Calculated properties

r2SCAN gives Hf2Mn3Fe (space group P6_3/mmc, hexagonal) a net magnetic moment of 1.6 μB per atom. HSE06 predicts that NdY3S6 (100) (space group P2_1/m, monoclinic) (10.3-Å-thick slab) has a net magnetic moment of 0.3 μB per atom. r2SCAN gives an ultrathin sheet of Cr2PdTe6 (space group P-31m, trigonal) (2 ML) a net magnetic moment of 0.6 μB per atom. PBEsol predicts that the (010) surface of MnAlSi (space group Pnma) (7.6 Å film) (remark: doubtful) has a net magnetic moment of 0.4 μB per atom. PBEsol+SOC predicts that NbCrC2 (space group P4/mmm, tetragonal) has a net magnetic moment of 0.4 μB per atom. PBEsol predicts that MnPd10 (001) (space group C2/m, monoclinic) (17.7-Å-thick slab) has a net magnetic moment of 0.5 μB per atom. HSE06 predicts that Co2NiAl4 (11-20) (space group R3m, rhombohedral) (5.4-Å-thick slab) has a net magnetic moment of 0.5 μB per atom. r2SCAN gives FeIr2Ni8 (space group C2/m, monoclinic) a net magnetic moment of 0.9 μB per atom. PBEsol gives RuIr2Co2 (0001) (space group R-3m, rhombohedral) (10.5-Å-thick slab) a net magnetic moment of 0.5 μB per atom. PBEsol gives the (010) surface of TlNi3O6 (space group C2/m) (16.9 Å film) a net magnetic moment of 0.0 μB per atom. PBEsol+SOC gives Co3CuO (space group Pm-3m, cubic) a net magnetic moment of 0.8 μB per atom. r2SCAN gives FeMn5Pt4 (space group Amm2, orthorhombic) a net magnetic moment of 2.4 μB per atom. PBEsol predicts that MnFe3CoNi (110) (space group P4mm, tetragonal) (6.9-Å-thick slab) (remark: doubtful: the run may have ended in a false, metastable or unconverged electronic or spin state) has a net magnetic moment of 1.6 μB per atom. r2SCAN gives a slab cut parallel to the (010) plane of Ba3IrO6 (~12 Å thick, indexed on the ordered crystal's axes) (remark: not the ground state) a net magnetic moment of 0.3 μB per atom. r2SCAN gives anti-ThCr2Si2-type Gd2BiO2 (100) (5.8-Å-thick slab) a net magnetic moment of 2.8 μB per atom. HSE06 gives TiPd2Zn3 (space group P4mm, tetragonal) a net magnetic moment of 0.1 μB per atom. GAM gives FeSO4 (space group Pmn2_1, orthorhombic) (remark: not the ground state) a net magnetic moment of 0.7 μB per atom. PBEsol gives Fe11Si (010) (space group Cmmm, orthorhombic) (11.8-Å-thick slab) a net magnetic moment of 1.9 μB per atom. MS0 gives an ultrathin sheet of RhMnSe4 (space group P2/m, monoclinic) (2 ML) a net magnetic moment of 0.5 μB per atom. HISS gives TaFePt2 (100) (space group I4/mmm, tetragonal) (7.7-Å-thick slab) a net magnetic moment of 0.8 μB per atom. r²SCAN+D3(BJ) predicts that CuCl4 (space group C2/m, monoclinic) has a net magnetic moment of 0.2 μB per atom. HSE06 gives TlCrVI6 (11-20) (space group P312, trigonal) (3.5-Å-thick slab) a net magnetic moment of 0.7 μB per atom. r2SCAN gives TaCo3 (100) (space group I4/mmm, tetragonal) (9.0-Å-thick slab) a net magnetic moment of 0.8 μB per atom. PBEsol gives the (10-10) surface of ZrCrGe (space group P-62m) (17.5 Å film) a net magnetic moment of 0.6 μB per atom. HSE06 predicts that MnRhAs (11-20) (space group P6_3mc, hexagonal) (6.0-Å-thick slab) has a net magnetic moment of 1.4 μB per atom. HSE06 gives IrRhCo2 (100) (space group I-4m2, tetragonal) (5.4-Å-thick slab) a net magnetic moment of 1.7 μB per atom. PBEsol predicts that LaCrCl3F3 (space group Fmm2, orthorhombic) has a net magnetic moment of 0.4 μB per atom. r2SCAN gives Gd2Co2B3C (space group P1) a net magnetic moment of 1.8 μB per atom. r2SCAN predicts that half-Heusler TbPtSb has a net magnetic moment of 2.0 μB per atom. r²SCAN+D3(BJ)-ATM predicts that HfZrVS6 (space group Cm, monoclinic) has a net magnetic moment of 0.1 μB per atom. LDA predicts that MnNiP (001) (space group P4/nmm, tetragonal) (11.6-Å-thick slab) has a net magnetic moment of 1.2 μB per atom. LDA predicts that CaMnFeGe2 (100) (space group I-4m2, tetragonal) (7.7-Å-thick slab) has a net magnetic moment of 0.7 μB per atom.